Calculated properties

When tetragonal CrGeO₄ [I4₁md] is calculated with BLYP, the density of states within about 0.4 eV of the Fermi level is 0.203 states/eV per atom, the spin polarisation near the Fermi level is 99.61 % and the largest spin moment on one atom is 2.016 μB. We ran DFT (r2SCAN) on Be substituting for Al in B2 RuAl [Pm-3m] (3.7% Be) and found that its density of states within about 0.4 eV of the Fermi level is 0.756 states/eV per atom. When a neutral Si vacancy (site 1 of 3) in Ca2TaPt3Si4 [P-4m2] (40-atom cell) is calculated with DFT (LDA), the density of states within about 0.4 eV of the Fermi level is 0.438 states/eV per atom. When hexagonal La₅Pb₃Sb [P6₃/mcm] is calculated with DFT-PBEsol, the density of states within about 0.4 eV of the Fermi level is 0.993 states/eV per atom. When a neutral Co-site vacancy (V_{Co}) (14-fold site) in tetragonal TiIr₂Co₃Al₂ [P4̄m2] (32-atom cell) is calculated with r2SCAN+rVV10, the density of states within about 0.4 eV of the Fermi level is 0.428 states/eV per atom, the spin polarisation near the Fermi level is -17.42 %, the net spin moment of the cell is 16.98 μB and the largest spin moment on one atom is 2.229 μB. When a Cr dopant on a vanadium site (Cr_{V}) in monoclinic Nb₂V₂C₃ [C2/m] (25% Cr) is calculated with r2SCAN+rVV10, the density of states within about 0.4 eV of the Fermi level is 0.469 states/eV per atom. When a B dopant on a Si site (B_{Si}) in tetragonal cadmium silicon arsenide (CdSiAs₂) [P4̄m2] (1 in 8) is calculated with DFT-PBEsol, the density of states within about 0.4 eV of the Fermi level is 0.248 states/eV per atom. When η-carbide-type Ti₄Cu₂O is calculated with optPBE-vdW, the density of states within about 0.4 eV of the Fermi level is 0.899 states/eV per atom, the spin polarisation near the Fermi level is -4.19 % and the largest spin moment on one atom is 0.122 μB. When a Sn dopant on an Al site (Sn_{Al}) in NiAs-type aluminum arsenide (1 in 18) is calculated with hybrid DFT (HSE06), the density of states within about 0.4 eV of the Fermi level is 0.124 states/eV per atom. When orthorhombic La₄Ni₃CO₇ [Immm] (far pair) is calculated with DFT (r2SCAN), the density of states within about 0.4 eV of the Fermi level is 0.226 states/eV per atom, the spin polarisation near the Fermi level is -1.94 %, the largest spin moment on one atom is 0.683 μB and the interaction energy of the pair (negative for attraction) is 0.875 eV. When a Bi dopant on a Ge site (Bi_{Ge}) (next to 5 Ge, 2 Ta and 3 W) in orthorhombic Ta₂WGe₆ [C222] (1 in 24) is calculated with HSEsol, the density of states within about 0.4 eV of the Fermi level is 0.267 states/eV per atom. When tetragonal Ca₄Ni₃Bi₈ [P4̄m2] is calculated with DFT-PBEsol, the density of states within about 0.4 eV of the Fermi level is 0.668 states/eV per atom. When MgLa2 [Fmmm] is calculated with TM, the density of states within about 0.4 eV of the Fermi level is 1.202 states/eV per atom. We ran DFT-PBEsol on a neutral Ti-on-Pd antisite in Ti2PdAl8 [P4/mmm] (44-atom cell) and found that its density of states within about 0.4 eV of the Fermi level is 0.513 states/eV per atom. When a Li dopant on an Ag site (Li_{Ag}) (site 6 of 6) in trigonal Ag₂Cu [P3m1] (1 in 24) is calculated with vdW-DF2, the density of states within about 0.4 eV of the Fermi level is 0.263 states/eV per atom. We ran hybrid DFT (HSE06) on a Cu dopant on an Au site (Cu_{Au}) in trigonal CoAuSn₂ [P3̄m1] (25% Cu) and found that its density of states within about 0.4 eV of the Fermi level is 0.412 states/eV per atom. When Au3Ag2In [P-6m2] is calculated with vdW-DF-cx, the density of states within about 0.4 eV of the Fermi level is 0.295 states/eV per atom. We ran r2SCAN+SOC on tetragonal Mg₃WPt₁₂ [P4/mmm] and found that its density of states within about 0.4 eV of the Fermi level is 0.662 states/eV per atom. When an Ag dopant on a Pd site (Ag_{Pd}) (next to 4 Au and 8 Pd) in tetragonal Pd₅Au₂Cu [I4/mmm] (1 in 20) is calculated with DFT-PBEsol, the density of states within about 0.4 eV of the Fermi level is 1.031 states/eV per atom. We ran DFT-PBEsol on Sb substituting for Se (5-fold site) in In4Se3S2 [C2/m] (16.7% Sb) and found that its density of states within about 0.4 eV of the Fermi level is 0.227 states/eV per atom. When a neutral Pu-site vacancy (V_{Pu}) in cubic PuAl₃ (32-atom cell) is calculated with DFT (r2SCAN) (remark: not the ground state), the density of states within about 0.4 eV of the Fermi level is 1.009 states/eV per atom, the spin polarisation near the Fermi level is 58.60 %, the net spin moment of the cell is 37.4 μB and the largest spin moment on one atom is 5.072 μB. When a Bi dopant on a Ta site (Bi_{Ta}) in 3R-tantalum diselenide (11.1% Bi) is calculated with rVV10, the density of states within about 0.4 eV of the Fermi level is 0.591 states/eV per atom. We ran TM on a neutral Mo-site vacancy (V_{Mo}) in orthorhombic HfMoO₄ [Cmmm] (24-atom cell) and found that its density of states within about 0.4 eV of the Fermi level is 0.183 states/eV per atom, its net spin moment of the cell is 2 μB and its largest spin moment on one atom is 1.487 μB. We ran BEEF-vdW on a neutral Sn vacancy in La5CoSn [P4/mmm] (28-atom cell) and found that its density of states within about 0.4 eV of the Fermi level is 1.358 states/eV per atom.